AM05 run on SnSiGe8C2 in Cm finished: formation energy = 0.4 eV atom⁻¹
DFT (r2SCAN) run on In2Al8P5As5 in Cm finished: mass density = 3.584 g/cm^3, average nearest-neighbor distance = 2.412 angstrom, length of lattice vector a = 20.80 angstrom, lattice parameter b = 3.996 angstrom, lattice constant c = 11.29 angstrom, ∠(a, c) of the conventional cell = 105.7 °
SevenNet-l3i5 (machine-learned potential) run on Ni3Sn-type LaAl3 finished: cell volume per atom = 22 A^3/atom
DFT (PBEsol) run on GaBAs2 in R3m finished: formation energy = 0.1 eV atom⁻¹
SevenNet-0 (machine-learned potential) run on MgSb2O6 in P42/mnm, Cl substituting for O (site 1 of 2), 1 in 24 finished: energy of substitution = 3.3 eV
GFN1-xTB (tight binding) run on InGaAl2P4 in R3m finished: elastic stiffness coefficient c44 = 28.96 GPa
DFT (PBEsol) run on Li2F(11-20) slab in P-3m1, 4.3 Å thick film finished: vacuum work function = 1.9 eV
DFT (PBE) run on Na5ReO6 in C2/m, point defect V(O)^× (site 2 of 2), 36-site supercell, all Δμ = 0 relative to the elemental phases finished: defect formation energy = 4.4 eV
DFT (PBEsol) run on B27 FeB(001) slab, 4.0 Å thick film finished: magnetic moment per atom = 1.0 μB per atom
DFT-LDA run on Ir2PdNi3Si3 in Amm2 (remark: doubtful: it includes the strain energy of another functional's geometry) finished: formation energy = -0.6 eV atom⁻¹
DFT (PBEsol) run on ScAlO3 in R3c finished: bulk modulus K = 190 GPa; vs experiment: ScAlO3 (orthorhombic perovskite, Pnma): bulk modulus 218 GPa (298 K)
DFT (PBEsol) run on Si3CGe2 in P3m1, point defect V(C)^×, simulation box of 24 atoms finished: DOS near E_F (about ±0.4 eV) = 0.206 states/eV per atom
DFT (PBE) run on alpha′-Ag3In(111) slab, 9.8 Å thick film finished: average nearest-neighbor distance = 2.967 angstrom, film thickness (nucleus to nucleus) = 7.895 angstrom, smallest interatomic separation = 2.958 angstrom
DFT (PBE) run on ZnSnSb2, thin film exposing the (110) face, slab thickness of about 9 Å (remark: doubtful: the gap is so narrow that the bands may be crossed or inverted) finished: theoretical direct gap E_g,dir = 0.402 eV
DFT (PBEsol) run on orthorhombic TiNiSi(100) slab in Pnma, 9.1 Å thick film finished: vacuum work function = 4.8 eV
DFT (PBEsol) run on AgCuCl2 in P3m1 (remark: doubtful: the gap is so narrow that the bands may be inverted) finished: conduction-band effective mass = 0.16 m0
DFT (PBE) run on Sc2InN3 in P-3m1 finished: theoretical maximum bandgap in the neighbourhood of the Fermi energy = 1.065 eV, theoretical energy separation between the highest filled and lowest empty states = 1.065 eV
DFT (r2SCAN) run on SnSi4C5 in P3m1, Ge substituting for Si (site 4 of 4), 1 in 16 finished: length of lattice vector a = 3.183 angstrom, lattice constant c = 13.10 angstrom, average bond length at the dopant site (4 nearest neighbors) = 1.988 angstrom, ΔV/V (per-atom volumes) = 0.707 %
PBE+D3(BJ) run on Bi2InSbS6 in Cm, free-standing 2D crystal, 1L finished: average nearest-neighbor distance = 2.562 angstrom, thickness between the outermost atoms = 6.959 angstrom, length of lattice vector a = 3.777 angstrom, lattice parameter b = 14.10 angstrom
hybrid DFT (HSE06) run on Al3P2As in P3m1 finished: theoretical energy band gap = 2.0 eV
r2SCAN+D3(BJ) run on NbSnS3Se in Cm finished: DOS near E_F (about ±0.4 eV) = 0.242 states/eV per atom
DFT-LDA run on Mg3ZnO4 in R-3m, point defect V(Zn)^×, simulation box of 32 atoms finished: total spin moment m_s of the cell = 1.996 μB, maximum local spin moment = 0.231 μB
PBE+D3 run on Sn2S3Se in Cm, sheet, 1 layer (remark: doubtful) finished: E_vac − E_VBM = 6.5 eV
DFT (PBE) run on NaAu2CdGe2 in Imm2, (100) surface, 4.3 Å film finished: vacuum work function = 3.4 eV